Compound & Symmetry & Case & Theory & Remark & E$_{b}$,n (classical, CC diagram, q = +3 before capture) [eV] & Marcus barrier for electron capture in charge state +3 [eV] \\
\hline
monoclinic HfO$_{2}$ & P2$_{1}$/c & nearest-neighbor $\mathrm{C_{O}}$–$\mathrm{Si_{Hf}}$ pair, O site, CN = 3 (Hf), d$_{avg}$ = 2.08 Å, M = 1 μB (q = +3), 0 μB (q = +2) & HISS & it has rearranged away from the named sites; such barriers missed their lab check, and real ones can be far lower & 0.70 & 0.48 \\